DFT results

r2SCAN meta-GGA run on hexagonal C40 Si₂Ti, (0001)-oriented surface, 8.7 Å slab finished: surface formation energy = 1.89 J m-2
r2SCAN+D3(BJ) run on InO₄Ta (space group C2/m), (001)-oriented surface, 13.2 Å slab finished: surface formation energy = 1.30 J m-2
PET-OMAD-S (machine-learned potential) run on AlInSb₂ (space group P4̄m2), (100)-oriented surface, 11.2 Å slab finished: surface formation energy = 0.50 J m-2
HSE06 hybrid DFT run on Co₄Sc₅Sn (space group P4/mmm), (110)-oriented surface, 6.5 Å slab (remark: doubtful: it includes the strain energy of another functional's geometry) finished: surface formation energy = 1.45 J m-2
MS1 run on tetragonal CeC2 (space group I4/mmm), (110) surface, 7.9 Å film (remark: doubtful: it includes the strain energy of another functional's geometry) finished: surface formation energy = 0.70 J m-2
DFT (PBEsol) run on Bi2Se2Te (space group Immm), (100) surface, 8.5 Å film finished: surface formation energy = 0.28 J m-2
PET-OMat-S (machine-learned potential) run on antifluorite ORb₂, (110)-oriented surface, 4.7 Å slab finished: surface formation energy = 0.16 J m-2
HSE06 hybrid DFT run on AuCa₂Pd (space group P2₁/m), (010)-oriented surface, 4.5 Å slab (remark: doubtful: it includes the strain energy of another functional's geometry) finished: surface formation energy = 0.79 J m-2
HSE06 hybrid DFT run on Ru₃Ta₅ (space group P4/mmm), (110)-oriented surface, 6.7 Å slab (remark: doubtful: it includes the strain energy of another functional's geometry) finished: surface formation energy = 2.66 J m-2
r2SCAN meta-GGA run on Al₂Ba₃Ge₄ (space group C2/m), (010)-oriented surface, 8.7 Å slab (remark: doubtful: it includes the strain energy of another functional's geometry) finished: surface formation energy = 0.80 J m-2
r2SCAN+D4 run on Au₂BiMg (space group P4/mmm), (110)-oriented surface, 4.8 Å slab (remark: doubtful: it includes the strain energy of another functional's geometry) finished: surface formation energy = 0.75 J m-2
HSE06 hybrid DFT run on Co₃Cu₂Ni (space group P6̄m2), (112̄0)-oriented surface, 4.9 Å slab (remark: doubtful: it includes the strain energy of another functional's geometry) finished: surface formation energy = 1.49 J m-2
SG4 run on BaSr5O6 (space group C2/m), (010) surface, 16.5 Å film (remark: doubtful: it includes the strain energy of another functional's geometry) finished: surface formation energy = 1.23 J m-2
r2SCAN+SOC run on CuMo₅Nb₆ (space group Immm), (001)-oriented surface, 6.7 Å slab (remark: doubtful: it includes the strain energy of another functional's geometry) finished: surface formation energy = 2.88 J m-2
HSE06 hybrid DFT run on LaPdSb₂ (space group P4/nmm), (100)-oriented surface, 6.7 Å slab (remark: doubtful: it includes the strain energy of another functional's geometry) finished: surface formation energy = 0.91 J m-2
PET-OMAD-S (machine-learned potential) run on Ba₄SrZn₅ (space group P4/mmm), (110)-oriented surface, 8.4 Å slab finished: surface formation energy = 0.38 J m-2
HSE06 hybrid DFT run on Al₃Ca₃PtSn₂ (space group P6̄2m), (101̄0)-oriented surface, 12.5 Å slab (remark: doubtful: it includes the strain energy of another functional's geometry) finished: surface formation energy = 0.90 J m-2
DFT (PBEsol) run on CsNaS₂Zn (space group C2/c), (001)-oriented surface, 8.2 Å slab finished: surface formation energy = 0.35 J m-2
HSEsol run on FeZn₂ (space group I4₁/amd), (001)-oriented surface, 10.9 Å slab (remark: doubtful: it includes the strain energy of another functional's geometry) finished: surface formation energy = 1.85 J m-2
HSE06 hybrid DFT run on K₂Mg₂O₇Si₂ (space group P3̄1m), (101̄0)-oriented surface, 4.4 Å slab finished: surface formation energy = 0.83 J m-2
PET-OMat-S (machine-learned potential) run on NiNbP2 (space group P63/mmc), (11-20) surface, 8.4 Å film finished: surface formation energy = 1.72 J m-2
PET-MAD-S 1.6 (machine-learned potential) run on Cd₅Se₃Te₂ (space group R3m), (010)-oriented surface, 6.6 Å slab finished: surface formation energy = 0.34 J m-2
BEEF-vdW run on AuInZr (space group P6̄2m), (101̄0)-oriented surface, 6.2 Å slab (remark: doubtful: it includes the strain energy of another functional's geometry) finished: surface formation energy = 1.35 J m-2
HSE06 hybrid DFT run on Ru₆Ta₅Zr (space group P2/m), (001)-oriented surface, 6.8 Å slab (remark: doubtful: it includes the strain energy of another functional's geometry) finished: surface formation energy = 2.41 J m-2
r2SCAN+D3(BJ) run on VMoRu (space group P4/nmm), (100) surface, 7.5 Å film finished: surface formation energy = 3.59 J m-2
MACE-MPA-0 (machine-learned potential) run on CoSnY (space group Pnma), (100)-oriented surface, 14.4 Å slab finished: surface formation energy = 1.36 J m-2
r2SCAN+SOC run on HfRuSb (space group F-43m), (110) surface, 4.4 Å film finished: surface formation energy = 1.54 J m-2
WC run on LaPt (space group Fm3̄m), (110)-oriented surface, 16.8 Å slab (remark: doubtful: it includes the strain energy of another functional's geometry) finished: surface formation energy = 1.12 J m-2
PET-OMat-S (machine-learned potential) run on Cs2BaCd2Te4 (space group C2/m), (010) surface, 9.4 Å film finished: surface formation energy = 0.28 J m-2
r2SCAN meta-GGA run on GaLaRh (space group P4/nmm), (100)-oriented surface, 6.4 Å slab finished: surface formation energy = 1.04 J m-2
DFT (PBEsol) run on NSc₂Sn (space group P6₃/mmc), (101̄0)-oriented surface, 14.1 Å slab (remark: doubtful: the cell's symmetry or starting geometry may have kept it from a lower structure) finished: surface formation energy = 1.94 J m-2
PBEsol+SOC run on Ir₂SnU₂ (space group P4/mbm), (100)-oriented surface, 3.8 Å slab finished: surface formation energy = 1.95 J m-2